Simulation summary

PBE0@PBE gives Ga<sub>3</sub>P<sub>2</sub>As (P-4m2) (+2.25% [100] uniaxial strain, lateral dimensions fixed) a computed bandgap energy of 2.54 eV.

SCAN gives orthorhombic CuSe (remark: doubtful: it includes the strain energy of another functional's geometry) a formation energy from the elements of -0.15 eV/atom. As measured, it has a formation enthalpy of -36.8 kJ/mol (β, 298 K).

PET-OMat-S (machine-learned potential) gives MgCo<sub>2</sub>Sn<sub>2</sub>S<sub>2</sub> (C2/m) a shear modulus (VRH average) of 33.55 GPa, a Young's modulus (Voigt–Reuss–Hill average) of 85.26 GPa, a Hill-averaged Poisson ratio of 0.271, a longitudinal wave velocity of the polycrystalline aggregate of 4.245 km/s, a transverse wave speed c<sub>T</sub> in a polycrystalline solid of 2.380 km/s and a Debye temperature Θ<sub>D</sub> from the average sound velocity of 302.2 K.

PBEsol gives HfNbTi<sub>2</sub>Si<sub>4</sub> (Pmmm) a formation energy from the elements of -0.53 eV/atom.

optB88-vdW gives HfSiO<sub>4</sub> (I4<sub>1</sub>md) a m<sub>e</sub>* of 0.51 m0.

CHGNet 0.3.0 (machine-learned potential) gives SrCaZrMnO6 (Pmmm, No. 47) an atomic volume of 12.9 A^3/atom.

r2SCAN+D3(BJ) gives Janus SnSSe (50% unlike-species pairs, P3m1 ordering) (remark: doubtful: it includes the strain energy of another functional's geometry) a relative energy vs. the P3m1 ordering with 20% heteroatomic pairs of 2.234 meV/atom.

PBEsol gives CoSe (P6<sub>3</sub>/mmc) a crystal density of 8.212 g/cm³, a nearest-neighbor distance averaged over all atoms of 2.415 Å, an a of 3.554 Å, a c lattice constant of 5.098 Å and an average distance from the Co site to its 6 nearest neighbors of 2.416 Å. As measured, CoSe (P63/mmc) has a density of 7.65 g/cm³ (NiAs type) and a = 3.61, c = 5.28 Å (freboldite).